Formula & Symmetry & Case & Functional & Remark & Result & measured \\
\hline
tetragonal In$_4$NPAs$_2$ & P-42m, no. 111 & - & DFT (PBEsol) & - & energy of formation 0.0 eV per atom & - \\
orthorhombic Fe-Pt-Ni compound FePtNi$_6$ & Pmm2, no. 25 & - & DFT (LDA) & - & density of states within about 0.2 eV of the Fermi level 1.262 states/eV per atom; spin polarisation near the Fermi level -68.44 %; largest spin moment on one atom 2.860 μB & - \\
GaAlBP3 & C2221 & - & MACE-MPA-0 (machine-learned potential) & without LO-TO splitting & top optical phonon 481 cm⁻¹ & - \\
tetragonal ordered Hf$_{0.5}$Ti$_{0.5}$O$_2$ & I4$_1$md, no. 109 & - & CHGNet 0.3.0 (machine-learned potential) & - & volume 12 Å³ per atom & - \\
ScAlO3 & C2/m & - & DFT (PBE) & doubtful & hole mass (harmonic mean over directions) 2.286 m_e & - \\
tetragonal rubidium chloride (RbCl$_3$) & I4/mmm, no. 139 & - & DFT (PBE) & - & density of states within about 0.2 eV of the Fermi level 1.798 states/eV per atom; mean Fermi velocity 1.959 10⁵ m/s & - \\
SiIn & F-43m & - & PET-MAD-S 1.6 (machine-learned potential) & - & energy relative to the I-4m2 structure 41.70 meV/atom & - \\
tetragonal barium mercury hydride (Ba$_2$HgH$_6$) & I4/mmm, no. 139 & - & AM05 & doubtful: it includes the strain energy of another functional's geometry & energy of formation -0.3 eV per atom & - \\
tetragonal Ta$_2$Nb$_2$CN$_3$ & I4/mmm, no. 139 & P = 10 GPa & DFT (LDA) & - & theoretical band gap 0.0 eV & - \\
cubic Sr$_2$GaSbO$_6$ & Fm-3m, no. 225 & under biaxial strain of +2% in the (110) plane & PET-MAD-S 1.6+D3(BJ) (machine-learned potential) & - & energy relative to the unstrained cell 10.23 meV/atom; mean in-plane stress, positive in tension 6.521 GPa & - \\
InGaO$_3$ II & - & P = 3 GPa & DFT (PBEsol) & - & lowest optical phonon at the zone centre (negative if imaginary) 83.94 cm⁻¹; mean electronic relative permittivity 4.473; long-wavelength refractive index (mean over directions) 2.115 & - \\
β-quartz silica & - & under biaxial strain of +0.75% in the (10-10) plane & SCAN & - & mean electron mass 0.52 electron masses & SiO2 (amorphous): electron mass 0.5 m_e (film, tunnelling effective mass, thermally grown thin oxide, Fowler-Nordheim tunnelling) \\
tetragonal MgCdGe$_2$P$_4$ & I-4, no. 82 & under biaxial strain of +2.4% in the (001) plane & RPBE & - & hole mass (harmonic mean over directions) 0.214 m_e; energy relative to the unstrained cell 6.584 meV/atom; mean in-plane stress, positive in tension 1.864 GPa & - \\
trigonal barium strontium titanium oxide (BaSr$_2$Ti$_3$O$_9$) & P-3m1, no. 164 & under biaxial strain of -2% in the (0001) plane & DFT (PBE) & - & strain normal to the (0001) plane 1.216 % & - \\
HfSiTe (hafnium silicon telluride) & - & 2D form, strained +0.5% along both in-plane axes & optB88-vdW & doubtful & density of states within about 0.2 eV of the Fermi level 0.294 states/eV per atom & - \\
monoclinic In$_3$AlB$_2$N$_6$ & Cm, no. 8 & - & DFT (r2SCAN) & - & shortest distance from N to its first shell of neighbours 1.489 Å; longest distance from N to its first shell of neighbours 1.889 Å & - \\
rutile (titanium dioxide) & - & shear strain of +4.5% between the [001] and [100] directions & DFT (PBE) & - & theoretical band gap 1.8 eV & unstrained TiO2 (rutile, P42/mnm): band gap 3.0 eV (direct) \\
rhombohedral ordered Si$_{0.5}$Sn$_{0.5}$ & R3m, no. 160 & -3% biaxial (0001) strain at constant perpendicular cell length & DFT (PBE) & - & theoretical band gap 0.5 eV & - \\
monoclinic ordered Mg$_{0.5}$Zn$_{0.5}$I$_2$ & P2/m, no. 10 & - & MACE-MPA-0+D3(BJ) (machine-learned potential) & - & energy of formation -1.1 eV per atom & - \\
cubic ruthenium silicide (Ru$_3$Si) & Fm-3m, no. 225 & - & revPBE & - & net moment 0.4 μB per atom & - \\
LuVS4 & I41/amd & -3% uniaxial strain along [110] & DFT (r2SCAN) & - & hole mass (harmonic mean over directions) 1.231 m_e; energy relative to the unstrained cell 1.978 meV/atom; uniaxial stress, positive in tension -0.857 GPa & - \\
CdZnSe2 & R3m & - & PET-OMAD-S (machine-learned potential) & - & volume 25 Å³ per atom & - \\
hexagonal diamond silicon & P6$_3$/mmc, no. 194 & uniaxially strained by -1% along [1-100] & DFT (PBEsol) & doubtful: the gap is so narrow that the bands may be crossed or inverted & theoretical smallest direct gap 0.965 eV & unstrained Si (Fd-3m): smallest direct gap 3.4 eV (298 K, at Γ) \\
cubic rubidium tantalum niobium sulfide (Rb$_2$TaNbS$_6$) & Fm-3m, no. 225 & - & PET-MAD-S 1.6+D3(BJ) (machine-learned potential) & - & volume 23 Å³ per atom & - \\
tetragonal ordered Hf$_{0.25}$Zr$_{0.75}$O$_2$ & P-4m2, no. 115 & under biaxial strain of +1.5% in the (001) plane & DFT (PBEsol) & - & strain normal to the (001) plane -0.580 % & - \\
orthorhombic Ga$_3$AlP$_2$As$_2$ & Amm2, no. 38 & uniaxially strained by +1.2% along [010] & DFT (r2SCAN) & doubtful: it includes the strain energy of another functional's geometry & energy relative to the unstrained cell 2.802 meV/atom & - \\
orthorhombic barium lead titanium oxide (BaPbTi$_2$O$_6$) & Pmm2, no. 25 & +1.6% biaxial (010) strain at constant perpendicular cell length & DFT (PBEsol) & doubtful & mean electron mass 0.73 electron masses & - \\
hexagonal Si$_2$CGe & P6$_3$mc, no. 186 & - & LAK & doubtful: it includes the strain energy of another functional's geometry & energy of formation 0.4 eV per atom & - \\
tetragonal strontium titanium hafnium oxide (SrTi$_2$HfO$_6$) & P4/mmm, no. 123 & - & MACE-MPA-0 (machine-learned potential) & without LO-TO splitting & top optical phonon 775 cm⁻¹ & - \\
wurtzite zinc sulfide & P6$_3$mc, no. 186 & initial structure: wurtzite & DFT (PBE) & - & density 4.016 g/cm³; mean distance to the nearest neighbour 2.355 Å; lattice constant a 3.843 Å; lattice constant c 6.302 Å; shortest distance from Zn to another atom 2.355 Å & density 4.09 g/cm³ (wurtzite 2H, X-ray density), a = 3.82, c = 6.238 Å (wurtzite) \\
orthorhombic titanium vanadium niobium oxide (TiV$_2$NbO$_8$) & Cmm2, no. 35 & - & PET-OMat-S (machine-learned potential) & without LO-TO splitting & top optical phonon 847 cm⁻¹ & - \\
orthorhombic ordered MgS$_{0.5}$Se$_{0.5}$ & Ima2, no. 46 & - & PET-OMAD-S+D3(BJ) (machine-learned potential) & - & volume 24 Å³ per atom & - \\